First-principles data

Calculations on a Nb dopant on a Si site in pyrochlore indium disilicate (site fraction 1/8) with HSE06 yield a substitution energy of 1.87 eV.

Calculations on Mg6TeSe5 (space group C2/m) with PBEsol yield an average ε∞ of 7.089 and an isotropically averaged refractive index n(λ → ∞) of 2.663.

Calculations on RuAl6 (space group Cmcm) with HSE06 yield a D(E) averaged from about 0.4 eV below to about 0.4 eV above EF of 0.221 states/eV per atom.

With vdW-DF3-opt2, we obtain for a neutral As vacancy defect in TiRh5As (space group P4/mmm) (vs. pure elements, 28 atoms/cell) (remark: doubtful: it includes the strain energy of another functional's geometry) a defect formation enthalpy ΔHf of 3.56 eV.

With r2SCAN, we obtain for the (110) surface of Ta4WRu (space group P4/mmm) (6.8 Å film) a work function Φ of 4.68 eV.

With r2SCAN, we obtain for the (100) surface of Ti6RhNi5 (space group C2/m) (12.7 Å film) a work function Φ of 4.04 eV.

Calculations on a Rh dopant on a Co site in Co3Si (space group P63/mmc) (site fraction 1/18) with r2SCAN yield a substitution energy of -0.15 eV.

Calculations on the (001) surface of Co4GaSe8 (space group F-43m) (15.0 Å thick layer) with HSEsol yield a calculated electronic band gap of 0.00 eV.

With PBEsol, we obtain for a neutral Sn antisite on the Si site (site 4 of 5) in Sn7Si5 (space group Pm) (Si-rich case, periodic cell with 24 atoms) a defect formation enthalpy ΔHf of -0.34 eV.

Calculations on the (10-11) surface of hexagonal titanium diboride (8.1 Å thick layer) with PBEsol yield a D(E) averaged from about 0.2 eV below to about 0.2 eV above EF of 0.247 states/eV per atom.

Calculations on Ag substituting for Co in VCo3 (space group Pm-3m) (1 in 24) with HSE06 yield a D(E) averaged from about 0.4 eV below to about 0.4 eV above EF of 0.389 states/eV per atom.

Calculations on a Ga dopant on a Sn site (site 2 of 2) in Sn2BiTaO6 (space group R3) (site fraction 1/8) with evGW0@r2SCAN yield a calculated largest gap near EF of 1.936 eV and a calculated energy gap between occupied and unoccupied states of 1.936 eV.

With LDA, we obtain for a neutral Se vacancy defect (next to 1 Mn and 2 Sn) in a sheet of MnSnSe4 (36 atoms/cell) a work function Φ of 5.41 eV.

Calculations on the (101) surface of CaLaCo4P4 (space group P4/mmm) (14.2 Å thick layer) with r2SCAN yield a surface energy per unit area of 1.35 J/m².

Calculations on the (010) surface of Y2Ni2Sn (space group Immm) (8.3 Å thick layer) with v2-sregTM yield a work function Φ of 3.97 eV.

Calculations on a freestanding sheet of Ge2Te3 (space group R-3m) (number of layers: 2) with r2SCAN+rVV10 yield a cleaving energy of 0.38 J/m².

Calculations on a neutral La antisite on the Au site (4-fold site) in La2RhAu3Zn4 (space group P-4m2) (30 atoms/cell) with BEEF-vdW yield a D(E) averaged from about 0.4 eV below to about 0.4 eV above EF of 0.633 states/eV per atom.

Calculations on Ge substituting for C in tetragonal YC2 (space group I4/mmm) (1 in 16) with optB88-vdW (remark: doubtful: it includes the strain energy of another functional's geometry) yield a substitution energy of 2.13 eV.

Calculations on the (001) surface of NbMo (space group Fd-3m) (12.8 Å film) with HSE06 yield a D(E) averaged from about 0.2 eV below to about 0.2 eV above EF of 0.743 states/eV per atom.

Calculations on a Cd dopant on an In site in Sr3MgIn (space group C2/c) (site fraction 1/6) with r2SCAN yield a D(E) averaged from about 0.4 eV below to about 0.4 eV above EF of 0.716 states/eV per atom.

Calculations on a neutral Lu antisite on the Y site (site 2 of 3) in La2Y3LuO9 (space group P3m1) (vs. pure elements, 45 atoms/cell) with r2SCAN yield a defect formation enthalpy ΔHf of 0.21 eV.

Calculations on Sn substituting for P (site 3 of 5) in In4Al4P7As (space group P2) (1 in 14) with HSE06 (remark: doubtful) yield a calculated largest gap near EF of 0.620 eV and a net μ_spin per cell of 1 Bohr magnetons.

Calculations on ZrTa2 (space group P63/mmc) with PET-MAD-S 1.6 (machine-learned potential) yield a Voigt–Reuss–Hill shear modulus of 76.95 GPa, a Young's modulus (Voigt–Reuss–Hill average) of 194.7 GPa, an elastic stiffness c11 of 255.8 GPa, an elastic stiffness c12 of 88.05 GPa, an elastic stiffness c13 of 78.76 GPa and an elastic stiffness c33 of 240.3 GPa.

With WC, we obtain for the (001) surface of CsAlSe2 (space group C2/c) (11.1 Å film) an EA of 2.49 eV.

Calculations on BeS (space group P-3m1) with r2SCAN+D3(BJ) yield an elastic stiffness c33 of 39.75 GPa, an elastic stiffness c44 of 6.69 GPa and a polycrystalline Poisson's ratio ν (Hill average) of 0.261.

With optB86b-vdW, we obtain for the (110) surface of La4AgIn (space group P4/mmm) (11.1 Å thick layer) a calculated electronic band gap of 0.00 eV.

With PBEsol, we obtain for Ni6Co2Cu3Al (space group Immm) a ΔHf of -0.08 eV per atom.

With r2SCAN, we obtain for the (111) surface of Sc6Ga2N (space group Fm-3m) (5.0 Å thick layer) a work function Φ of 3.97 eV.

With MVS, we obtain for the (111) surface of beta-cobalt (10.0 Å thick layer) a D(E) averaged from about 0.2 eV below to about 0.2 eV above EF of 0.898 states/eV per atom, a spin polarization ratio near the Fermi energy of -70.16 % and a max. atomic spin moment ms of 1.950 Bohr magnetons.

With r2SCAN, we obtain for a neutral Zr vacancy defect in Zr2AuC (space group P63/mmc) (vs. pure elements, 32 atoms/cell) a defect formation enthalpy ΔHf of 4.29 eV.

Calculations on a neutral Ga vacancy in Sc2CuGa2 (space group P4/mbm) (30-atom cell, from the pure elements) with HSE06 (remark: doubtful: it includes the strain energy of another functional's geometry) yield a defect formation enthalpy ΔHf of 1.85 eV.

Calculations on the (10-10) surface of NaN3 (sodium azide) (space group R-3m) (7.4 Å thick layer) with HSE12s yield an ionisation energy of 4.87 eV.